Computed values

Calculations on the reaction of Sn(N(CH3)2)4 with Al(CH3)3 in the gas phase to give Sn(N(CH3)2)3(CH3) and Al(N(CH3)2)(CH3)2 with ωB97X-D3(BJ) yield a Sn-C distance (new bond in the first product) of 2.12 Å, a Sn-C Mayer bond order (new bond in the first product) of 1.09, a Hirshfeld charge on the Sn in the first product of 0.63 e, a Al-N distance (new bond in the second product) of 1.78 Å, a Al-N Mayer bond order (new bond in the second product) of 1.14 and a Hirshfeld charge on the Al in the second product of 0.57 e.